Zn8S5Se2Te in P3m1 / AM05 (remark: doubtful: the gap is so narrow that the bands may be inverted) / reciprocal of the direction-averaged inverse hole effective mass 0.274 m_0
Ba2BiTaO6 in C2/m, -4.5% uniaxial strain along [010], other dimensions held / DFT-HSE06 (remark: doubtful) / reciprocal of the direction-averaged inverse hole effective mass 0.398 m_0
Cs3SO4H in P-43m, under uniaxial strain of -1% in the [111] direction / DFT-PBEsol / reciprocal of the direction-averaged inverse hole effective mass 0.498 m_0 / strain energy per atom 0.296 meV per atom / uniaxial stress (tension positive) -0.284 GPa
post-aragonite CaCO3 / DFT-PBEsol (remark: doubtful) / reciprocal of the direction-averaged inverse hole effective mass 1.345 m_0
B1 RbF, under uniaxial strain of -1% in the [001] direction / WC (remark: doubtful) / reciprocal of the direction-averaged inverse hole effective mass 2.587 m_0
MgSnSe2 in Pmc21 / DFT-HSE06 (remark: doubtful) / reciprocal of the direction-averaged inverse hole effective mass 0.834 m_0
ZnHgO2 in R-3m, -0.8% biaxial strain parallel to (10-10) / SCAN (remark: doubtful: a label or description may not fit the structure that was computed) / reciprocal of the direction-averaged inverse hole effective mass 1.205 m_0
Ge3C4 in C2/m / DFT-r2SCAN / reciprocal of the direction-averaged inverse hole effective mass 0.294 m_0
Ba2Si3O8 in P21, -1.5% biaxial strain parallel to (001) / PBEsol+D3(BJ) (remark: doubtful: the cell isn't fully relaxed) / reciprocal of the direction-averaged inverse hole effective mass 4.870 m_0 / strain energy per atom 2.434 meV per atom / mean in-plane stress σ∥ (positive = tensile) -1.750 GPa
C6H6Cl2N2O in P-1 / N12 (remark: doubtful) / reciprocal of the direction-averaged inverse hole effective mass 3.776 m_0
PtGeS in Pca21 / DFT (LDA) / reciprocal of the direction-averaged inverse hole effective mass 0.376 m_0
SiGe7 in P-4m2, pressurized to 1.5 GPa / rSCAN / reciprocal of the direction-averaged inverse hole effective mass 0.094 m_0
ZnCdMg4S6 in P2/m / r²SCAN+D4 / reciprocal of the direction-averaged inverse hole effective mass 0.786 m_0
HfLi2SSe2 in C2/m / WC / reciprocal of the direction-averaged inverse hole effective mass 0.630 m_0
C4H5BrN2O in P-1 / rVV10 / reciprocal of the direction-averaged inverse hole effective mass 3.110 m_0
CuAlSTe in P1 / DFT-r2SCAN (remark: doubtful) / reciprocal of the direction-averaged inverse hole effective mass 0.668 m_0
C4H4TlI3N2 in P-1, pressurized to 4 GPa / r²SCAN+D3(BJ) (remark: doubtful) / reciprocal of the direction-averaged inverse hole effective mass 2.535 m_0
chalcopyrite MgSiP2 in I-42d, -4.5% uniaxial strain along [110], other dimensions held / DFT-r2SCAN / reciprocal of the direction-averaged inverse hole effective mass 0.391 m_0 / strain energy per atom 18.84 meV per atom / uniaxial stress (tension positive) -6.539 GPa
C16H10HgN4O2 in P-1, pressurized to 1 GPa / rVV10 (remark: doubtful) / reciprocal of the direction-averaged inverse hole effective mass 1.454 m_0
Zn2SnGeN4 in Pmn21, +2.25% biaxial strain in the (010) plane / DFT-PBEsol / reciprocal of the direction-averaged inverse hole effective mass 0.241 m_0 / strain energy per atom 11.79 meV per atom / mean in-plane stress σ∥ (positive = tensile) 6.809 GPa
CO2 phase I, pressurized to 1 GPa / DFT (LDA) (remark: doubtful) / reciprocal of the direction-averaged inverse hole effective mass 3.337 m_0
CaOF in C2/m, +3.6% biaxial strain parallel to (001), zero out-of-plane strain / r²SCAN+rVV10 (remark: doubtful) / reciprocal of the direction-averaged inverse hole effective mass 6.970 m_0
HgMg4S2Te3 in Cm / DFT-r2SCAN / reciprocal of the direction-averaged inverse hole effective mass 0.616 m_0
C18H14N2O2Te2 in P21/c / HLE17 (remark: doubtful) / reciprocal of the direction-averaged inverse hole effective mass 3.783 m_0
C2H8N2 in P21/c / MS-PBEl (remark: doubtful) / reciprocal of the direction-averaged inverse hole effective mass 1.615 m_0
Hf3TeSeS4, 2D form / DFT (LDA) / reciprocal of the direction-averaged inverse hole effective mass 0.208 m_0
GaHg2RbTe4 in I222, at the lattice parameters of RbHg2InTe4 / MGGAC (remark: doubtful) / reciprocal of the direction-averaged inverse hole effective mass 1.237 m_0
Y4CaSrO8 in F-43m, -1.6% biaxial strain parallel to (001) / DFT-PBEsol (remark: doubtful) / reciprocal of the direction-averaged inverse hole effective mass 1.505 m_0
GeAt2 in P63mc / DFT (LDA) / reciprocal of the direction-averaged inverse hole effective mass 1.150 m_0
ZrAu2K2Te4 in C222 / DFT-PBEsol / reciprocal of the direction-averaged inverse hole effective mass 0.538 m_0 / median photon energy of the optical transitions 2.887 eV
K5Br4I in C2/m / SCAN (remark: doubtful) / reciprocal of the direction-averaged inverse hole effective mass 1.713 m_0
La2CI2 in P-3m1 / r²SCAN+rVV10 / reciprocal of the direction-averaged inverse hole effective mass 1.651 m_0